Simulation summary

With DFT-PBEsol, we obtain for the (11-20) surface of WSiC2 (space group R3m) (7.7 Å film) an E_surf of 2.18 J m⁻².
With DFT-r2SCAN, we obtain for the CuPt-ordered GaP0.5As0.5 (11-20) surface (3.9 Å thick layer) (remark: doubtful: it includes the strain energy of another functional's geometry) an E_surf of 0.62 J m⁻².
Calculations on the (110) surface of zinc-blende GaN (space group F-43m) (6.4 Å film) with PBEsol+D3(BJ) (remark: doubtful: it includes the strain energy of another functional's geometry) yield an E_surf of 2.48 J m⁻².
With CHGNet 0.3.0+D3(BJ) (machine-learned potential), we obtain for the sphalerite zinc selenide (110) surface (8.0 Å thick layer) an E_surf of 0.50 J m⁻². When it is measured, the surface energy is 0.6 J/m² ((110) face, fracture energy, fracture experiments).
Calculations on the NiW (110) surface (space group P4/mmm) (7.5 Å thick layer) with PET-OMat-S (machine-learned potential) yield an E_surf of 2.68 J m⁻².
Calculations on the (010) surface of 2-MnP4 (space group P-1) (10.7 Å film) with DFT-PBEsol (remark: doubtful) yield an E_surf of 1.10 J m⁻².
With DFT-PBEsol, we obtain for the GeNiPd (100) surface (space group Pmn2_1) (5.9 Å thick layer) an E_surf of 1.58 J m⁻².
Calculations on a (111) slab of cuprite (cuprous oxide) (7.3 Å thick layer) with DFT-r2SCAN (remark: doubtful: it includes the strain energy of another functional's geometry) yield an E_surf of 0.98 J m⁻².
With DFT (LDA), we obtain for the (11-20) surface of wurtzite MgSe (space group P63mc) (8.4 Å film) (remark: doubtful: it includes the strain energy of another functional's geometry) an E_surf of 0.54 J m⁻².
Calculations on the face-centered cubic platinum (001) surface (5.9 Å thick layer) with DFT-PBE (remark: doubtful: it includes the strain energy of another functional's geometry) yield an E_surf of 1.81 J m⁻². Experimentally, Pt (Fm-3m) has a mean surface energy of 2.28 J/m² (polycrystal).
Calculations on the ordered RhSi0.5Ge0.5 (010) surface (space group Pmc2_1) (12.9 Å thick layer) with DFT-PBE (remark: doubtful: it includes the strain energy of another functional's geometry) yield an E_surf of 2.12 J m⁻².
With revPBE, we obtain for the beryllium telluride (110) surface (space group F-43m) (9.9 Å thick layer) an E_surf of 0.41 J m⁻².
Calculations on the CuPt-ordered Ga0.5Al0.5As (11-20) surface (space group R3m) (12.0 Å thick layer) with DFT-PBEsol yield an E_surf of 0.76 J m⁻².
Calculations on the AsNbP (100) surface (space group C2/m) (16.1 Å thick layer) with PET-OMat-S+D3(BJ) (machine-learned potential) yield an E_surf of 1.80 J m⁻².
Calculations on the lithium antimonide (11-20) surface (space group P6_3/mmc) (6.8 Å thick layer) with DFT-PBE (remark: doubtful: it includes the strain energy of another functional's geometry) yield an E_surf of 0.67 J m⁻².
Calculations on the body-centered cubic tungsten (110) surface (6.8 Å thick layer) with PET-MAD-S 1.6 (machine-learned potential) yield an E_surf of 3.53 J m⁻². In the lab, W (Im-3m) shows a mean surface energy of 2.9 J/m² (crystal-vapor).